Computed values

TiPtAuCu (#119) | DFT-PBEsol | elastic constant C$_{33}$ 287.0 GPa | elastic constant C$_{44}$ 91.42 GPa | isotropic Poisson ratio (VRH) 0.346 | v$_L$ (polycrystal) 4.543 km/s | speed of sound (shear waves, polycrystal) 2.206 km/s | θ$_D$ from elastic constants 302.7 K